Compound	Symmetry	System	Theory	Calculated bandgap [eV]
TiVPb2S8	P-3m1, no. 164	in the unit cell of TiVSn2S8	DFT (LDA)	0.00